DFT results

| Crystal | Space group | Functional | B0 [GPa] |
|---|---|---|---|
| MoNi3 | Pmmm, #47 | PET-OMat-S (machine-learned potential) | 214 |
| In2MoWN6 | R3, #146 | PBEsol | 175 |
| Ni2CuIn2 | P3m1, #156 | PET-OMat-S (machine-learned potential) | 103 |
| Rb2SrF2I2 | I4/mmm | PBEsol | 19 |
| K4ThSe4 | C2/m, #12 | PBEsol | 19 |
| HfZr3S6Se2 | R-3m, #166 | r2SCAN | 44 |
| Bi2CF2 | P-3m1 | PBEsol | 67 |
| Co5Ga4Al | P4/mmm, #123 | PET-OMat-S (machine-learned potential) | 172 |